Calculated properties

gaseous MoCl(CO)2, name: dicarbonylchloromolybdenum
functional: G0W0@ωB97X-D3(BJ)//ωB97X-D3(BJ)
remark: not checked against measurements; a ground state's spin is unsure
electron binding energy of occupied level 7, numbered downward from the highest with degenerate levels taken together: 12.4 eV
electron binding energy of occupied level 8, numbered downward from the highest with degenerate levels taken together: 15.2 eV
electron binding energy of occupied level 9, numbered downward from the highest with degenerate levels taken together: 15.6 eV
electron binding energy of occupied level 10, numbered downward from the highest with degenerate levels taken together: 16.0 eV
electron binding energy of occupied level 11, numbered downward from the highest with degenerate levels taken together: 16.5 eV
electron binding energy of occupied level 12, numbered downward from the highest with degenerate levels taken together: 19.3 eV

gaseous Cr(C6H6), name: (benzene)chromium
functional: PBE0-D3(BJ)//ωB97X-D3(BJ)
remark: not checked against measurements
vertical IE: 5.51 eV
AIE: 5.36 eV
VEA: -0.08 eV
AEA (anion consists of loosely bound fragments): 0.26 eV
vertical detachment energy of the anion (weakly bound fragments): 0.44 eV

amorphous InGaZnO_x (In/Ga/Zn molar ratio 1/1/2), O atom (neighbours Ga at 1.77 Å (which has 4 O), Zn at 1.92 Å (3 O), Zn at 2.01 Å (3 O); 2.58 Å from the defect) at interstitial H (charge -1; as H on metal; nearest metals Zn at 1.7 Å, Zn at 1.8 Å, Zn at 2.8 Å, Zn at 3.0 Å and In at 3.0 Å)
functional: LAK ΔSCF on r2SCAN geometries
remark: not checked against measurements; a learned potential made the glass; usually not the lowest form at this charge; without the cell's charged background, about 0.2 eV higher per unit of positive charge
O 1s core-level binding energy shift relative to the O average in the defect-free film: -0.91 eV

interstitial O near the interface of amorphous HfO2 on amorphous InGaZn4O7, 5.1 Å into the amorphous InGaZn4O7 from interface 2, bonded to 2 Ga + 2 Zn at charge 0, bonded to 2 Ga + 2 Zn at charge -2
functional: HISS
remark: one site in one model; the defect moves or rebonds away from this site; the same calculation in HSE06 missed its lab check
spacing of the (q/q−1) and (q+1/q) charge transition levels, U_eff = ε(q/q−1) − ε(q+1/q), at q = -1: -0.78 eV

amorphous InGaZnO_x (In/Ga/Zn molar ratio 5/1/3), O atom (bonded to 1 In, 1 Ga and 1 Zn; 3.56 Å from the defect) at an O vacancy (charge +2; the missing O was bonded to 2 In and 1 Ga; nearest metals In at 1.4 Å, In at 2.5 Å, Zn at 2.9 Å, Ga at 3.0 Å and Zn at 3.3 Å)
functional: HSE06 on r2SCAN geometries
remark: such values missed their lab check; a learned potential made the glass; includes a lasting rearrangement of the glass
NQCC C_Q for ¹⁷O: 5.27 MHz

In-Zn-O in the amorphous phase (In:Zn at. ratio 1:3), Zn atom (bonded to 4 O at 1.92 to 1.99 Å) (the higher in coupling of 2 such), quenched sample no. 6, free of defects
functional: r2SCAN
remark: such values missed their lab check; a learned potential made the glass
electric quadrupole interaction constant C_Q(⁶⁷Zn): 19.4 MHz
asymmetry parameter of the nuclear quadrupole interaction: 0.10

H/Si₀.₅Ge₀.₅(100)-(2×1) with two H per dimer, one on each atom, N atom (bonded to H, and to Si of the surface) of intact adsorbed NH, adsorbate coverage of 0.82 per nm²
functional: HSE06 ΔSCF on r2SCAN+rVV10 geometries
remark: one random arrangement of the alloy; at best metastable, as a reacted form is lower; a bond of the surface opens
BE(N 1s) relative to E_vac of the surface prior to adsorption (single-line experimental calibration): 400.52 eV

In-Ga-O in the amorphous phase (In:Ga at. ratio 1:5), O atom (bonded to 3 Ga; 2.96 Å from the defect) at an O vacancy with one H 4.1 Å away (charge +1; as H on metal; the missing O was bonded to 3 Ga; the metals nearest to the vacant site are Ga at 2.2 Å, Ga at 2.6 Å, Ga at 2.9 Å, Ga at 3.1 Å and Ga at 3.1 Å)
functional: LAK on r2SCAN geometries
remark: such values missed their lab check; a learned potential made the glass
NQCC C_Q for ¹⁷O: 4.63 MHz

the product complex of the gas-phase protolysis Ru(MeCp)2 + HI → Ru(MeCp)I + MeCpH, singlet; MeCpH: 1-methylcyclopentadiene
functional: ωB97X-D3(BJ)
Ru–C distance (bond broken in the reaction): 2.12 Å
bond order (Mayer) of the Ru–C bond broken on going from reactants to products: 2.31
H–I distance (bond broken in the reaction): 2.69 Å
bond order (Mayer) of the H–I bond broken on going from reactants to products: 0.00
Ru–I separation for the bond created by the reaction: 2.70 Å
MBO of the Ru–I bond that forms in the reaction: 0.78

MgZn₇Se₈ [F4̄3m], Ti interstitial defect (Tiᵢ), ordered alloy
functional: r2SCAN
remark: the spin is unsure; a lower state may be missing
Ti site-projected magnetic moment inside the PAW augmentation sphere, defect charge +1: 1.96 Bohr magnetons

otherwise H-saturated Si(110) surface, band of the rock of BH2 bonded to two Ge (mixed with the twist of BH2 bonded to two Ge; one mode per cell) at the reacting site after the step B2H6(g) → BH3* + BH3(g) (at two bonded surface atoms (bare Ge and bare Ge)), 1.3 nm² surface cell
functional: rev-vdW-DF2
remark: not checked against measurements; the product may have lower forms
out-of-plane IR intensity per cell: 0.4 km/mol

an extra Mo atom in amorphous Zr2Al2O7, charge +5, Fermi level at mid-gap, mean over cells' lowest sites
functional: PBEsol on r2SCAN geometries
remark: not checked against measurements; a learned potential made the glass
insertion energy relative to bulk Mo: 1.59 eV
solution energy relative to a free Mo atom: -5.52 eV

*MoO₂Br₂ → *MoOBr₂ + *O on CO*-precovered Mo(321), 7.2 CO* nm⁻², supercell area of 1.11 nm²
functional: harmonic transition-state theory on r2SCAN+rVV10//rev-vdW-DF2
remark: the same calculation in rev-vdW-DF2 missed its lab check on clean surfaces' barriers; the layer rearranges into a higher form than its reference, and a lower one may exist; it may split as it lands; may be too fast, as any rise to the separated fragments isn't counted
log10 kf(200 °C) in s⁻¹: 8.1
log10 kf(300 °C) in s⁻¹: 8.9
log10 kf(400 °C) in s⁻¹: 9.6

In-Ga-O in the amorphous phase (In:Ga at. ratio 2:1), metal with a share of the trapped electrons at interstitial H (charge -1; with two electrons trapped on metals)
functional: r2SCAN ΔSCF
remark: not checked against measurements; a learned potential made the glass; some sites may ionize in a larger cell; some sites aren't minima in HSE06; some sites include a lasting rearrangement of the glass; most sites are probably less stable than at charge +1
1σ scatter in ΔEB(In 3d) over 48 sites where the atom is In: 0.27 eV

aminated (001)-oriented monoclinic HfO₂ with surface densities of 3.8 nm⁻² for bridging NH₂ and 3.8 nm⁻² for bridging OH, F atom (bonded to 2 Hf of the surface) of reacted WF6 (split into F5H2NW (with NH2 from the slab, on Hf and O) and F (on Hf)), adsorbate coverage of 0.95 per nm²
functional: HSE06 ΔSCF on r2SCAN+rVV10 geometries
remark: not checked against measurements; the surface is metastable, as it has a lower form; other products may be lower
chemical shift ΔEb of the fluorine 1s binding energy relative to fluorine bonded to tungsten in WF₆ vapour: -4.26 eV

short-circuited TaN(111)/Hf₀.₅Zr₀.₅O₂(001)/TaN(111) capacitor with a polar Pca2_1 film and Ta-terminated electrodes, 8 cation planes thick, ordered alloy, rock-salt TaN strained to fit the film, abrupt single-domain model, polarization counted from cubic fluorite, with 1/2 N added for each outermost cation at its top interface, at the bottom electrode
functional: PBEsol with a finer k-mesh on r2SCAN+rVV10 geometries
remark: the same calculation in r2SCAN+rVV10 missed its lab check; an electrode reconstructed; includes any change in the interface's bonding
electron barrier change ΔΦn upon polarization switching (away from the electrode minus toward it): -0.69 eV

tantalum diboride [P6/mmm], O hopping between interstitial positions
functional: PBEsol on rescaled r2SCAN geometries
remark: not checked against measurements; the real crystal is probably full of vacancies, unlike this ideal one; a lower path may have been missed
migration barrier for 3D diffusion without ZPE correction: 1.07 eV
migration energy Em for three-dimensional diffusion including r2SCAN ZPE: 1.03 eV

a free-standing (101) film of 6 cation layers cut from tetragonal (P42/nmc) ZrO2, indexed on a 3.6 × 3.6 × 5.2 Å cell, 1×2 cell, bare, doped with 1 Si for Zr per 91 Å² cell, dopants in the second cation layer
functional: LDA on r2SCAN+rVV10 geometries
remark: not checked against measurements
energy to dissolve Si, consuming low cristobalite and producing monoclinic ZrO₂: 0.594 eV per Si
ΔE_vac(doped) − ΔE_vac(undoped) with ΔE_vac taken as dopant-side face minus far face: 0.07 eV

first transition structure for solution-phase (water) scission of the Ti–N linkage of Ti(OH)₃–NH₂, a cluster model of an oxidised titanium nitride surface, by HCl, 3 further explicit waters, etchant at 1 mol/L, its parts already together, a path on which the metal first binds the new group; at this point: Ti-Cl forms
functional: B3LYP-D4/C-PCM
interatomic distance r(Ti-N) for the bond to the departing group: 2.181 Å
titanium–chlorine separation along the forming bond: 2.845 Å
angle between the forming bond and the leaving-group bond: 82 degrees

4H-SiC (P63mc) with Tl on 1.56% of the Si sites (7.6×10²⁰ cm⁻³), periodic array of neutral dopants, site beside 4 C (hexagonal), at the undoped r2SCAN lattice, site symmetry 3m, no spin-orbit coupling
functional: HSE06 on r2SCAN geometries
remark: not checked against measurements; another form is close in energy, and other methods may prefer it; one dopant per cell can't show mixed charge states
free-carrier-to-dopant ratio n_free/N_dop (carriers in host bands): 0.00

Mn substituting for Mo at the coincidence interface of tetragonal MoSi2(110) with Si-terminated 3C-SiC(111), one solute atom per 0.71 nm², matched at 4:9 surface cells, rotated by 0.1°, SiC strained by -2% and -2.3%
functional: r2SCAN
remark: not checked against measurements; an idealized interface, with no sites tried inside the SiC
min E_seg vs. substitutional solute in bulk MoSi₂ (E_seg < 0: segregation favored): -1.23 eV

silver [Fm3̄m], vacancy-assisted W migration, on the Ag sublattice, in a pair with one Ag vacancy
functional: PBEsol on r2SCAN geometries
W magnetic moment at the saddle point: 1.80 Bohr magnetons

bare Ru(0001), band of the Ta-N stretch of N bonded to two C and Ta (2 modes per cell) at the reacting site after the step Ta(NMe2)5 → Ta(NMe2)4* + NMe2*, 1.0 nm² cell
functional: rev-vdW-DF2
remark: the product may have lower forms
average bond length for the stretching mode: 2.091 Å

tantalum nitride [Fm3̄m], unsupported 1.14-nm-thick nanosheet with (111) faces, made, 9 atomic layers thick, Ta-terminated top and bottom, current in the [101̄] direction at 300 K
functional: RPBE on rescaled r2SCAN geometries
remark: not checked against measurements
conductance per unit width in the ballistic limit (Fermi energy shifted by -0.2 eV): 12.3 G₀/nm
conductance per unit width in the ballistic limit (Fermi energy shifted by -0.1 eV): 13.8 G₀/nm
conductance per unit width in the ballistic limit (Fermi energy shifted by +0.1 eV): 14.0 G₀/nm
conductance per unit width in the ballistic limit (Fermi energy shifted by +0.2 eV): 14.6 G₀/nm

α-alumina, H interstitial defect next to a substitutional Zn impurity at the Al site (Hᵢ–Zn_Al), charge +1, spin 1/2, about C1 symmetry, nucleus: O with 4 Al at 1.88 to 2.04 Å, 2.45 Å from the atom with the most spin
functional: DD-PBE0 on HSE06 geometries
Fermi contact hyperfine coupling a_iso of ¹⁷O: -24.5 MHz
electron–nuclear dipolar coupling constant T for ¹⁷O (A∥ = A_iso + 2T): -25.1 MHz
¹⁷O CQ: -1.04 MHz
net unpaired spin inside the atomic Voronoi polyhedron: 0.142 electrons

beta-silicon nitride, substitutional C impurity at the Si site next to a substitutional C impurity at the Si site (CSi–CSi), spin magnetic moments of 1 and 0 μB in charge states -1 and -2, respectively, metastable in charge state -2
functional: HSE06
remark: one charge is never the lowest (negative U)
(-/2-) level relative to the valence band maximum: 4.56 eV
(-/2-) level's depth below the conduction band minimum: 1.21 eV

SiH₂I₂* on Si-terminated Mo₃Si(110) precovered by N(CH₃)₂* at 3.7 nm⁻², supercell area of 1.35 nm²
functional: r2SCAN+rVV10//rev-vdW-DF2
remark: the same calculation in rev-vdW-DF2 missed its lab check on clean surfaces; the layer rearranges into a higher form than its reference, and a lower one may exist; an adsorbed state may be short-lived; it may split as it lands; the search may have missed a lower arrangement of the layer
adsorption energy relative to that on the clean surface (positive = destabilized): 0.43 eV

unsupported 6-cation-layer ZrO₂ (101) slab cleaved from the tetragonal P42/nmc phase, indexed on a 3.6 × 3.6 × 5.2 Å cell, with 2 H2O taken up on each face, doped with 2 N for O and 1 O vacancy per 45 Å² cell, dopants in the second cation layer
functional: r2SCAN+rVV10
remark: not checked against measurements; includes a lasting rearrangement of the host
average bond vector change in regions remote from the dopants: 0.01 Å

O_i in a-InGaZnO₄ (quench rate 3 K/ps), at a site where it rests at charge 0 as a peroxide ion, with O bonded to Ga at 2.01 Å, In at 2.19 Å, In at 2.30 Å, and O bonded to Zn at 1.96 Å, In at 2.42 Å
functional: HISS
remark: a learned potential made the glass; not checked against measurements, and a related check on crystals missed; one site in one model
(0/2-) level's depth below the conduction band minimum: 1.19 eV
(0/2-) level relative to the valence band maximum: 2.37 eV

Na and In co-doped wurtzite ZnO (25% and 25% of cation sites, respectively), zero stress, one Zn₂₄Na₁₂In₁₂O₄₈ special quasirandom structure (SQS)
functional: r2SCAN+rVV10
remark: not checked against measurements
ε⊥(0) relative to c at fixed strain: 10.58
static k value along c at fixed strain: 14.47

SiO2 on Si(001) (model 3), Si atom (bonded to 3 Si at 2.35 to 2.46 Å; 2.4 Å from the defect's centre; 2.5 Å into the Si from the interface) at a Si vacancy with added 2 H (charge 0; 3.4 Å into the Si from the interface) in a stack
functional: PBEsol ΔSCF on HSE06 geometries
remark: atoms' shifts narrowly missed their lab check; one small model of the interface; the frozen core made Si's shifts 12% too large in test molecules
silicon 2p core-electron binding energy relative to its average inside the Si with the defect absent: -0.07 eV
silicon 2p chemical shift excluding final-state screening, referred to the average photoemission line inside the Si without the defect: 0.24 eV
final-state contribution to the Si 2p core-level shift relative to the mean line inside defect-free Si: -0.31 eV

gaseous YCl3(AsH3), name: (arsine)trichloroyttrium
functional: binary-encounter-Bethe (BEB) theory on G0W0 levels//ωB97X-D3(BJ)
remark: not checked against measurements
total ionization cross section at an incident electron energy of 12 eV: 0.389 Å²
total ionization cross section at an incident electron energy of 15 eV: 3.59 Å²
total ionization cross section at an incident electron energy of 20 eV: 8.72 Å²
total ionization cross section at an incident electron energy of 30 eV: 15.0 Å²
total ionization cross section at an incident electron energy of 50 eV: 19.4 Å²
total ionization cross section at an incident electron energy of 70 eV: 19.9 Å²